| Compound | System | Theory | Remark | Total electron-impact ionization cross section at 100 eV [Å²] | Total electron-impact ionization cross section at 200 eV [Å²] | Total electron-impact ionization cross section at 500 eV [Å²] | Total electron-impact ionization cross section at 1000 eV [Å²] |
|---|---|---|---|---|---|---|---|
| gaseous VO(OH)3 | name: trihydroxooxovanadium | binary-encounter-Bethe (BEB) theory on Hartree-Fock orbitals with an ωB97M-V threshold | not checked against measurements; Hartree-Fock's electronic state may differ from DFT's | 9.18 | 8.13 | 5.22 | 3.28 |
| gaseous In(CH2tBu)Cl2 | name: dichloro(neopentyl)indium | binary-encounter-Bethe (BEB) theory on Hartree-Fock orbitals with an ωB97M-V threshold | not checked against measurements | 21.7 | 17.4 | 10.3 | 6.28 |